Computed values

10-cation-layer free-standing (110) slab of NaCl-type ZnO (Fm-3m), 2×2 cell, with 3 HF taken up on each face per 51 Å² cell | r2SCAN+rVV10 (remark: not checked against measurements; sensitive to the arrangement of H; the k-mesh can miss a band edge) | EA (bulk band edge, mean of both faces): 4.45 eV
gaseous POBr2, name: dibromooxophosphorus | binary-encounter-Bethe (BEB) theory on Hartree-Fock orbitals with an ωB97M-V threshold (remark: this method missed its lab check) | maximum total electron ionization cross section σ_max: 11.1 Å²
(101)-oriented alpha-cristobalite SiO2 with 4.9 Q3 Si-OH surface sites per nm², band of the Si-O stretch of OH bonded to Si (mixed with the motion of the slab's own bonds; bend of OH bonded to Si; the higher in wavenumber of 2 such; 2 modes per cell) at the reacting site after the step O-MoCl4* + N2H4 → O-MoCl3(NHNH2)* + HCl (earlier: MoCl5 binds at O-H and loses Cl as HCl), 1.6 nm² cell | rev-vdW-DF2 (remark: such values missed their lab check in r2SCAN+rVV10; the product may have lower forms) | harmonic freq. (intensity-weighted avg.): 967 cm⁻¹
OH-terminated bixbyite In2O3(111) with a bridging OH density of 3.4 nm⁻², surface O atom (bonded to 3 In, and to In of the adsorbate; 0.4 Å below the adsorbate-free surface's top heavy atom) beside the adsorbed product of the step O-InMe2* + H2O2 → O-InMe(OMe)* + H2O (earlier: InMe3 binds at O-H and loses Me as CH4), coverage 0.56 per nm² | r2SCAN ΔSCF on r2SCAN+rVV10 geometries (remark: its lab check passed, but had no case like this; the product may have lower forms) | O 1s binding energy (referenced to the vacuum level of the adsorbate-free surface, calibrated to one measured line): 534.22 eV | O 1s binding energy shift relative to the substrate peak: 0.35 eV | initial-state part of BE(O 1s) − BE(substrate O 1s): 0.23 eV | O 1s final-state shift vs. the substrate line: 0.12 eV
hydroxylated α-Al2O3(0001) (15.3 bridging OH/nm²), C atom (in a molecule with no bond to the surface; bonded to 3 H and C; one of 2 alike) of intact adsorbed acetylacetone (enol), coverage 0.73 per nm² | HSE06 ΔSCF on r2SCAN+rVV10 geometries (remark: not checked against measurements) | core-level C 1s binding-energy shift relative to C bonded to 3 H and C in gaseous Hacac, a mean over 2 such atoms: -1.22 eV
Rh(111) (clean), band of the bend of CH bonded to two C and Co (the 5th highest in wavenumber of 6 such; 2 modes per cell) at the reacting site after the step CoCp(CO)2 → Co(C5H5)(CO)* + CO*, 1.0 nm² cell | r2SCAN+rVV10 (remark: not checked against measurements; the product may have lower forms) | integrated IR absorption intensity per cell, polarised along the surface normal: 0.5 km/mol
β-ZrF4(100) with one ZrF4 adunit, ligand transfer F* + HBr → Br* + HF, which hands Br to the added Zr atom (originally bonded to 6 F), 1.54 nm² cell | ωB97M-V//r2SCAN+rVV10 (remark: r2SCAN+rVV10 missed its lab check on barriers; a more strongly bound state lies off this path) | effective barrier including desorption, defined as the largest rise from any state to a later state: 0.71 eV
Pt substituted at the W position in non-crystalline W2C, mean over sites | PBEsol on r2SCAN geometries (remark: not checked against measurements; a learned potential made the glass; only 1 site gave a value; sites were chosen for an easy hop of the host's atom) | dopant–vacancy pair binding energy, adjacent W vacancy, positive if attractive: -0.78 eV | energy barrier for hopping into an adjacent W vacancy: 0.95 eV | vacancy-hop activation energy relative to W self-diffusion (migration barrier difference minus binding energy): 0.78 eV
amorphous In-Zn oxide (In:Zn = 1:2), O atom (bonded to 1 In and 3 Zn; 2.69 Å from the defect) at interstitial H (charge -1; as a hydroxyl; nearest metals Zn at 2.4 Å, Zn at 2.4 Å, Zn at 2.4 Å, Zn at 2.4 Å and In at 2.5 Å) | DFT (r2SCAN) (remark: not checked against measurements; a learned potential made the glass; it may ionize in a larger cell; metals trap two of the electrons, and in HSE06 such forms are almost never as stable as charge +1; without the cell's charged background, about 0.2 eV higher per unit of positive charge; with the core hole its sign may differ) | O 1s binding energy shift in the initial-state approximation, relative to the O mean in the pristine film: 0.01 eV | initial-state O 1s core-level binding energy shift relative to the same atom in the defect-free structure: -0.16 eV
the reaction Hf(CH3O)(MeCp)2(NH2)* → Hf(CH3OH)(MeCp)2(NH)* on Hf/N-terminated HfN(100) | harmonic transition-state theory on rev-vdW-DF2 (remark: this method missed its lab check on barriers; the barrier may be far too high, as the path may not begin at the reactant's lowest pose) | log10(k_1/s⁻¹), forward step, T = 200 °C: -17.1 | log10(k_1/s⁻¹), forward step, T = 300 °C: -11.7 | log10(k_1/s⁻¹), forward step, T = 400 °C: -8.0
clean Mo(100) surface after uptake of 2.5 H atoms/nm², 0.79 nm² cell | RPBE//r2SCAN+rVV10 (remark: r2SCAN+rVV10 missed its lab check on level shifts; r2SCAN+rVV10's magnetism here may be an artefact) | work function Φ: 4.19 eV | ΔΦ relative to the unmodified surface: 0.29 eV
CH3CHI adsorbed on Ir(111) with a precoverage of 2.9 CH2CHCH2 nm⁻², 1.03 nm² cell | rev-vdW-DF2 | net QTAIM charge on the adsorbate: -0.03 e | adsorption-induced work function shift Δφ: 0.04 eV | ω_max of the adsorbate (harmonic): 3016 cm⁻¹
gallium zinc oxide (amorphous, 1 Ga per 1 Zn), O atom (neighbours Ga at 1.93 Å (which has 4 O), Zn at 1.94 Å (4 O), Ga at 2.00 Å (3 O), Zn at 2.07 Å (4 O); 1.7 Å from the defect) at an O vacancy (charge 0; the missing O was bonded to 2 Ga and 1 Zn; nearest metals Ga at 1.4 Å, Zn at 1.8 Å, Ga at 2.0 Å, Zn at 3.1 Å and Zn at 3.2 Å) | LAK on r2SCAN geometries (remark: such values missed their lab check; a learned potential made the glass) | ¹⁷O quadrupolar coupling constant C_Q: -1.55 MHz | EFG asymmetry parameter η: 0.57
a-InGaZnO (In:Ga:Zn = 1:1:2), O atom (bonded to 3 Zn; 3.35 Å from the defect) at interstitial H (charge -1; as H on metal; nearest metals Zn at 1.7 Å, Zn at 1.8 Å, Zn at 2.8 Å, Zn at 3.0 Å and In at 3.0 Å) | HSE06 on r2SCAN geometries (remark: such values missed their lab check; a learned potential made the glass; usually not the lowest form at this charge) | ¹⁷O quadrupolar coupling constant C_Q: 4.25 MHz
scission of the Si-O bond of SiF-O by H3PO4 in aqueous solution, at a corner of the Si6O9 prism cluster (a model of SiO2), on the edge joining its two triangular faces, with H on all other corners, 3 further explicit waters, etchant at 1 mol/L, associative path | ωB97M-V/SMD//B3LYP-D4 (remark: this method missed its lab check) | Gibbs free energy of the product complex relative to the separated reactants at 25 °C: 28.4 kJ/mol
bare, unpassivated (10-10) AlN, reacted Si2H6 (split into H4Si2 (on N) and 2 × H (on Al)), coverage 1.08 per nm² | r2SCAN on r2SCAN+rVV10 geometries (remark: other products may be lower) | E_vac(with adsorbate) − E_vac(without adsorbate): 0.14 eV
reaction Ru(C6H6)(chd)* → Ru(chd)* + C6H6* on Al-terminated RuAl(100) precovered with 1.9 CH3CH(CH2)CH3 per nm², 1.61 nm² cell, chd: 1,3-cyclohexadiene | harmonic transition-state theory on optB88-vdW//rev-vdW-DF2 (remark: the same calculation in rev-vdW-DF2 missed its lab check on clean surfaces' barriers; only an estimate, as no saddle converged; may be too fast, as any rise to the separated fragments isn't counted) | log10(k_1/s⁻¹), forward step, T = 200 °C: 0.6 | log10(k_1/s⁻¹), forward step, T = 300 °C: 2.9 | log10(k_1/s⁻¹), forward step, T = 400 °C: 4.6 | log10 of the unblocked reaction probability per gas-surface encounter at 300 °C (no blocking by the layer): -6.7
CH3NH* → CH3* + NH* on D0₂₃ ZrAl3(110) (Al-terminated) | r2SCAN+rVV10//rev-vdW-DF2 (remark: not checked against measurements) | surface reaction energy ΔE, each adsorbate in its own cell: -0.17 eV
nickel disilicide (Fm-3m, no. 225), fluorite-type structure, in shear on (001) along [100], other stresses relaxed | RPBE | true shear stress at a shear strain of 19.2%: 8.02 GPa | true shear stress at a shear strain of 20.1%: 7.98 GPa | true shear stress at a shear strain of 21%: 8.00 GPa | true shear stress at a shear strain of 24.5%: 8.30 GPa | true shear stress at a shear strain of 26.2%: 8.14 GPa | true shear stress at a shear strain of 28%: 7.92 GPa
the aqueous oxidation of the Ge-Si bond of GeH(SiH3)2-SiH3 (a cluster model of SiGe) by peracetic acid with HF, 3 further explicit waters, etchant at 1 mol/L, its parts already together, one-step oxidation | LC-ωPBE-D3(BJ)/SMD//B3LYP-D4 (remark: this method missed its lab check; the change with temperature is unreliable; ωB97M-V's barriers for Ge and SiGe are far above those from measured etch rates) | log10 of the Eyring rate constant per bond (s⁻¹) at 80 °C and 1 M preassociated etchant: -8.3
a CuInP2S6-type monolayer of AgSbP2S6, relaxed from a polar start | PBEsol with spin-orbit coupling (remark: not checked against measurements; another form is lower than the polar one) | E_VBM − E_vac(top) at 0.47 of the way from Γ to M: -5.760 eV | vacuum-aligned CBM at K (top-side vacuum reference): -4.212 eV
indium gallium oxide (amorphous, 2 In per 1 Ga), O atom (bonded to 3 Ga; 2.50 Å from the defect) at an O vacancy holding two H (charge +2; as one H on metal and a hydroxyl; the missing O was bonded to 2 In and 2 Ga; nearest metals Ga at 1.8 Å, Ga at 1.9 Å, In at 2.7 Å, In at 3.2 Å and Ga at 3.5 Å) | DFT (r2SCAN) (remark: not checked against measurements; a learned potential made the glass; includes a lasting rearrangement of the glass; without the cell's charged background, about 0.2 eV higher per unit of positive charge; with the core hole its sign may differ) | O 1s binding energy shift in the initial-state approximation, relative to the O mean in the pristine film: 0.47 eV | initial-state O 1s core-level binding energy shift relative to the same atom in the defect-free structure: -0.11 eV
C on O's site near the interface of amorphous HfO2 on amorphous InGaZnO4, 0.9 Å into the amorphous InGaZnO4 from interface 1 | HISS (remark: one site in one model; shallow levels aren't counted; includes a wider rearrangement of the stack; its depth differs with its charge) | q(E_F = E_VBM), a-InGaZnO4: 6 e | charge state of lowest formation energy at the conduction band minimum of amorphous InGaZnO4: 4 e
FeF3(01-12) at its fivefold site, reaction Fe(hfac)2* + F* → Fe vacancy + FeF(hfac)2(g) at a top Fe atom (originally bonded to 5 F), 1.33 nm² cell | RPBE//r2SCAN+rVV10 (remark: not checked against measurements; a state may be metastable; crowded by its periodic images) | desorption energy of the etching product: -0.59 eV
bare RuO2(110), ordered monolayer of the amine C18H39N (R-NH2 → RNH2*, R = octadecyl), 5.1 molecules per nm², 2 per cell | rev-vdW-DF2 (remark: this kind of calculation missed its lab check; r2SCAN+rVV10's magnetism here may be an artefact; without spin, though the layer may be magnetic) | monolayer thickness (top atom of the uncoated surface to top atom of the molecules, excluding H): 21.7 Å
one molybdenum atom incorporated substitutionally on the tantalum sublattice 0.6 Å beneath the epsilon-TaN(10-11) surface terminated by nitrogen | BEEF-vdW on rescaled rev-vdW-DF2 geometries (remark: the same calculation in rev-vdW-DF2 missed its lab check on pure metals) | E_f(Mo_Ta) with respect to solid Mo and Ta: 1.00 eV | segregation energy E_seg with respect to the same type of site at a depth of 3.7 Å (negative if this site is favoured): -1.00 eV
isolated Ti(ads) at step B (triangular microfacet) of Os(0001) | r2SCAN+rVV10 | energy at the lower step edge relative to the terrace: -0.582 eV
homogeneous gas reaction in which TaHI4 and BH3 swap ligands to yield TaH2I3 and BH2I | collision-limit rate theory on ωB97M-V//ωB97X-D3(BJ) (remark: not checked against measurements; no saddle was found, and the real rate may be far lower; the pair may be trapped as a complex) | upper bound on log₁₀(k_∞/k_coll) at 100 °C: -6.8 | upper bound on log₁₀(k_∞/k_coll) at 200 °C: -5.1 | upper bound on log₁₀(k_∞/k_coll) at 300 °C: -4.0 | upper bound on log₁₀(k_∞/k_coll) at 400 °C: -3.2
hydroxylated (-111) surface of monoclinic HfO2 with 2.3 terminal and 2.3 bridging OH groups per nm², Si atom (in H3OSi; bonded to 2 H and O, and to 2 O of the surface) of the adsorbed product of the step O-SiH2(NEt2)* + H2O → O-SiH2(OH)* + HNEt2 (earlier: SiH2(NEt2)2 binds at O-H and loses NEt2 as HNEt2), coverage 0.76 per nm² | PBEsol ΔSCF on r2SCAN+rVV10 geometries (remark: its lab check passed, but had no case like this; the product may have lower forms) | Si 2p3/2 binding energy (referenced to the vacuum level of the adsorbate-free surface, calibrated to one measured line): 106.50 eV
gaseous Sc(OAc)3, name: tris(acetato)scandium | r2SCAN-D4//ωB97X-D3(BJ) (remark: not checked against measurements; the ion is at best metastable) | AEA: -0.04 eV | anion vertical detachment energy: 1.58 eV
amorphous Si2N2O surface bearing 1.7 NH2 groups, 3.4 OH groups and 3.4 NH groups per square nanometer, etch step (*NH)2(*O)Si(OH) + HCl(g) → (*NH)2(*O)SiCl + H2O(g) (HCl replacing OH), at the Si that starts bonded to O at 1.62, O at 1.66, N at 1.70 and N at 1.73 Å, whose 1.62 Å bond breaks, 1.18 nm² cell | rev-vdW-DF2//r2SCAN+rVV10 (remark: not checked against measurements; its edge-sharing tetrahedra may be unusually reactive; one patch of a glass that a learned potential made; one site of one small amorphous model; the surface is metastable, as it has a lower form) | E_rxn (non-interacting products minus non-interacting reactants): 0.19 eV | energy of reaction from infinitely separated reactants to surface-bound products prior to desorption: -0.22 eV | desorption energy of the gas-phase product: 0.41 eV
SiH3SiHSiH3 adsorbed on Co/Si-terminated CoSi(100) precovered with 1.3 iPr-amd per nm², 1.56 nm² cell, iPr-amd: N,N'-diisopropylacetamidinate | rev-vdW-DF2 (remark: this method missed its lab check on clean surfaces; the clean surface's cell may differ in width) | change in adsorption energy relative to the clean surface (positive = weaker binding): 0.87 eV